Calculated properties

When the etch step (*Si)2SiF2 + Cl(g) → (*Si)SiClF2 + *Si• (Cl• breaking the Si-Si back bond; once the site has reacted with 1 F2) on (2×1) Si(100) with F on every dimer atom, one each (surface area of 1.18 nm² per cell) is calculated with HSE06-D3(BJ)//r2SCAN+rVV10 with a ωB97M-V cluster correction (remark: not checked against measurements; the path was followed in a higher electronic state; without the halogen atom's spin-orbit coupling), the energy change from the separated reactants to the product is -2.05 eV. We ran rev-vdW-DF2 on an ordered monolayer of the carboxylic acid C11H5F17O2 (R-COOH → RCOO* + ½ H2, R = 1H,1H,2H,2H-perfluorodecyl) on unmodified titanium (0001) (grafting density 3.37 molecules/nm², 1 per simulation cell) (remark: this kind of calculation missed its lab check; r2SCAN+rVV10's magnetism here may be an artefact; such tilts were far too large; a carboxylate has bent over, and binds through its carbon too; without spin, though the layer may be magnetic) and found that its tilt angle of the tails relative to the surface normal is 33 deg. We ran rev-vdW-DF2 on the band of the symmetric N-C stretch of CH3 bonded to N (one mode per cell) at the reacting site after the step O-H* + SiMe2(NMe2)2 → O-SiMe2(NMe2)* + HNMe2 on α-cristobalite SiO2(101) with 4.9 single silanols per nm² (1.6 nm² cell) (remark: such values missed their lab check in r2SCAN+rVV10; the product may have lower forms) and found that its ν̃_harm is 922 cm-1. When an O atom (bonded to 1 In, 1 Ga and 1 Zn; 3.67 Å from the defect) at interstitial H (charge -1; as H on metal; nearest metals In at 1.7 Å, Ga at 2.5 Å, Ga at 3.1 Å, Ga at 3.1 Å and In at 3.2 Å) in amorphous In-Ga-Zn-O (In:Ga:Zn = 1:2:1) is calculated with HSE06 on r2SCAN geometries (remark: such values missed their lab check; a learned potential made the glass; usually not the lowest form at this charge), the oxygen-17 quadrupolar coupling C_Q is -5.01 MHz. We ran TASK on r2SCAN+rVV10 geometries on MoTe2 (2H polytype, P63/mmc) containing 4.1×10²⁰ As atoms per cm³ on 1.56% of its Te lattice sites (non-SOC calculation, bulk layered phase, ordered array of charge-neutral dopants, undoped lattice constants from r2SCAN+rVV10) (remark: not checked against measurements; the sampled k-points may miss some valleys) and found that its E_VBM − E_F of the pure host at equal hole concentration with a homogeneous compensating background charge is 0.114 eV. When an individual titanium atom adsorbed on the (110) surface of molybdenum under an equibiaxial compressive strain of 1.5% is calculated with transition-state theory on PBEsol with r2SCAN+rVV10's prefactor (remark: not checked against measurements), the per-path rate constant for hopping in the lowest-barrier direction at 25 °C is 2.3e+07 s⁻¹, the per-path rate constant for hopping in the lowest-barrier direction at 100 °C is 2.4e+08 s⁻¹, the per-path rate constant for hopping in the lowest-barrier direction at 250 °C is 3.7e+09 s⁻¹ and the per-path rate constant for hopping in the lowest-barrier direction at 400 °C is 1.7e+10 s⁻¹. When the reaction O-H* + O-Ti(OiPr)3* → (O)2Ti(OiPr)2* + iPrOH (later ligand exchange; following O-H* + Ti(OiPr)4 → O-Ti(OiPr)3* + iPrOH; the grafted Ti is bonded to two O of the surface) on hydroxylated monoclinic HfO2(-111) with 2.3 terminal and 2.3 bridging OH/nm² (A = 1.31 nm² per surface cell) is calculated with HSE06-D3(BJ)//r2SCAN+rVV10 (remark: not checked against measurements), the net reaction energy to the desorbed, separated products is 2.87 eV, the reaction energy including product desorption, at the best site found is 2.55 eV, the reaction energy to the adsorbed products, before desorption is 1.42 eV and the product desorption energy is 1.45 eV. We ran r2SCAN+rVV10 on rev-vdW-DF2 geometries on an ordered monolayer of the aminosilane C14H16F17NSi (O-H* + R-SiMe2(NMe2) → O-SiMe2R* + HNMe2, R = 1H,1H,2H,2H-perfluorodecyl) on hydroxylated wurtzite ZnO(0001), with 5.6 bridging OH per nm² (grafting density 2.22 molecules/nm², 2 per simulation cell) (remark: not checked against measurements; the polar slab has an unscreened field) and found that its energy of reaction per attached molecule starting from the unfunctionalised substrate and the gas (negative if downhill) is -1.68 eV. We ran HSE06 on r2SCAN+rVV10 geometries on AlN:Li,P (8.33 and 8.33 cat%, respectively), layered hexagonal structure with the layers fixed flat (zero stress, one Al40Li4P4N48 special quasirandom structure (SQS)) (remark: not checked against measurements) and found that its VBO vs. wurtzite phase, anion-site alignment is 0.07 eV and its CBM relative to wurtzite CBM (aligned at the anions) is 0.44 eV. When atomic Cl adsorbed on Ru/Si-terminated CsCl-type RuSi(110) precovered with 16.5 Ru per nm² (in-plane cell area 0.97 nm²) is calculated with rev-vdW-DF2 (remark: the surface itself rearranges; the program warned about an electronic state), the q_ads (Bader) is -0.38 e, the ΔΦ (after minus before adsorption) is -0.09 eV and the highest harmonic vibrational frequency of the adsorbate is 292 cm-1. We ran HSE06 on r2SCAN geometries on a Ga atom (bonded to 5 O; to 4 O without the defect; 3.93 Å from the defect) at an O vacancy holding one H (charge -1; as H on metal; the missing O was bonded to 1 In and 2 Ga; nearest metals Ga at 2.0 Å, Ga at 2.2 Å, In at 2.3 Å, In at 2.8 Å and In at 3.5 Å) in a-In-Ga-O (cation ratio In:Ga = 1:1) (remark: such values missed their lab check; a learned potential made the glass; metals trap two of the electrons, and in HSE06 such forms are almost never as stable as charge +1; includes a lasting rearrangement of the glass) and found that its quadrupole interaction constant C_Q of the ⁷¹Ga nucleus is -22.3 MHz. We ran DD-r2SCAN on a chlorine-on-oxygen substitution (Cl_O) in monoclinic ZrO2 (at the O site with 3 Zr neighbors (average distance 2.09 Å), spin moment 1 μB in the 0 charge state and 0 μB in the -1 charge state) (remark: a lower electronic state was found; such barriers missed their lab check, and real ones can be far lower) and found that its classical electron capture barrier at charge 0 from the configuration coordinate diagram is 0.01 eV and its Marcus activation energy for electron capture by the defect in charge state 0 is 0.02 eV.